{"formula": "Zr8Se3S", "sg": "Imm2", "xc": "r²SCAN", "calculated band gap [eV]": 0.00}
{"formula": "K2CdSiTe4", "case": "(100) film, about 13 Å thick (on the ordered crystal's own axes), with S for the outermost Te", "xc": "HSE", "calculated smallest direct gap [eV]": 2.498}
{"formula": "Zr2MnCu", "sg": "P4/mmm", "case": "(110) surface, 9.0 Å film", "xc": "HSE", "remark": "doubtful: it includes the strain energy of another functional's geometry", "surface energy [J/m²]": 2.02}
{"formula": "CsRbH2Br4", "sg": "I422", "xc": "r²SCAN", "formation energy [eV per atom]": -1.27}
{"formula": "InGaB2As4", "sg": "P1", "case": "(010) facet, film thickness 9.2 Å", "xc": "SevenNet-0 (machine-learned potential)", "surface energy [J/m²]": 0.35}
{"formula": "CaPd2Ga3", "sg": "P6/mmm", "case": "neutral Ca interstitial, 36-atom cell, from the pure elements", "xc": "r²SCAN", "formation energy [eV]": 1.64}
{"formula": "Cs3As2Cl9", "sg": "P-3m1", "case": "rubidium substituting for cesium (site 2 of 2), 1-in-6 replacement", "xc": "r2SCAN+D3(BJ)-ATM", "substitution energy [eV]": 0.21}
{"formula": "yttrium silver aluminum germanide YAgAl4Ge2", "sg": "R-3m", "case": "(11-20) facet, film thickness 6.3 Å", "xc": "HISS", "remark": "doubtful", "electron affinity [eV]": 3.95}
{"formula": "PdSe6Br2", "sg": "P-1", "case": "neutral selenium vacancy (site 2 of 3), 27 atoms per supercell, pure elements as reference", "xc": "r2SCAN+D3(BJ)-ATM", "formation energy [eV]": 1.16}
{"formula": "platinum germanide Pt2Ge", "sg": "I4/mmm", "xc": "HSEsol", "density of states within about 0.4 eV of the Fermi level [states/eV per atom]": 0.231}
{"formula": "CuAl4", "sg": "R-3m", "xc": "HSE", "calculated band gap [eV]": 0.00}
{"formula": "B20 PdAl", "case": "magnesium substituting for palladium, doped with 6.25% magnesium", "xc": "GGA-PBEsol", "density of states within about 0.4 eV of the Fermi level [states/eV per atom]": 0.181}
{"formula": "intermetallic WAgCu", "case": "(100) film, approximately 11 Å thick, with Ru on the outermost Ag sites", "xc": "GGA-PBEsol", "density of states within about 0.2 eV of the Fermi level [states/eV per atom]": 0.690}
{"formula": "cadmium zinc selenide CdZn2Se3", "sg": "P31m", "case": "(10-10) facet, film thickness 18.4 Å", "xc": "r2SCAN+D3(BJ)-ATM", "surface energy [J/m²]": 0.44}
{"formula": "intermetallic ZrPdNiSn", "sg": "F-43m", "case": "niobium substituting for zirconium, 1-in-8 replacement", "xc": "HSE", "remark": "doubtful: it includes the strain energy of another functional's geometry", "substitution energy [eV]": 1.44}
{"formula": "In6PSb5", "sg": "C2", "xc": "MS-PBEl", "calculated band gap [eV]": 0.00}